Q: What does r2SCAN+rVV10 give for NaUSb2S6 in R3?
A: The site moments (U) is 1.21 μB.

Q: What does r2SCAN+U give for YMn4Am3O12 in Pm?
A: The net magnetic moment is 0.10 μB/atom.

Task: estimate the r2SCAN+U result for CaMgNiF6 in P-31c.
Answer: quadrupole coupling size (Mg) 1.68 MHz, highest NQR line (Mg) 0.504 MHz, field gradient Vzz (Ni) 0.21 ×10²¹ V/m², field gradient's asymmetry (Ni) 0.00, quadrupole coupling size (Ni) 0.814 MHz and highest NQR line (Ni) 0.407 MHz

Q: What does r²SCAN give for Hf2VPtN in P4/mmm?
A: The resistivity times mean free path along worst axis is 125 ×10⁻¹⁶ Ω m².

Task: estimate the r²SCAN result for LiMg2Pt5 in I4/mmm.
Answer: states at the Fermi level per eV per atom of its element (Pt 5d) 0.56

Task: estimate the r²SCAN result for Pt3Cu2 in P-3m1.
Answer: calculated band gap with spin-orbit coupling 0.00 eV

Q: What does r2SCAN+rVV10 give for RbMnSbTe3 in P21/m?
A: The electrons per atom (filled shells, Sb 5p) is 2.6, the electrons per atom (filled shells, Te 5s) is 1.8, the band centre from the valence band top (filled shells, Te 5s) is -10.65 eV, the electrons per atom (filled shells, Te 5p) is 4.7 and the band centre from the valence band top (filled shells, Te 5p) is -2.05 eV.

Task: estimate the r2SCAN+rVV10 result for La4P3Se in Cmmm.
Answer: field gradient Vzz (Se) -0.97 ×10²¹ V/m² and field gradient's asymmetry (Se) 0.85

Q: What does r2SCAN+rVV10 give for Ba3YAs3 in P21/c?
A: The mean electron effective mass is 1.50 m_e.

Q: What does r2SCAN+rVV10 give for Cs3RbK4Cl8 in R-3m?
A: The hole mass (in the ab plane) is 6.9 m_e and the hole mass (along c) is 5.9 m_e.

Task: estimate the r²SCAN result for La2PdCu4Ge3 in P-4m2.
Answer: volume 18.1 Å³/atom

Task: estimate the r2SCAN+U result for CrP4O11 in P21/c.
Answer: net magnetic moment 0.00 μB/atom

Task: estimate the r2SCAN+rVV10 result for C2H8N8O6 in P-1.
Answer: nearest neighbours (H–O) 1.01 Å, nearest neighbours (H–N) 1.03 Å, nearest neighbours (O–N) 1.24 Å, nearest neighbours (N–N) 1.30 Å and nearest neighbours (C–N) 1.35 Å

Q: What does r2SCAN+rVV10 give for RbOs2O8 in P-1?
A: The net magnetic moment is 0.09 μB/atom.

Task: estimate the r²SCAN result for V6CoPd in Pm-3.
Answer: shear modulus 101 GPa, Young's modulus 261 GPa, Poisson ratio 0.29, density 7.51 g/cm³, hydrostatic bulk modulus 211 GPa and universal anisotropy index 0.34

Q: What does HSE06 give for TiTa2Se4 in C2/m?
A: The calculated band gap is 0.00 eV.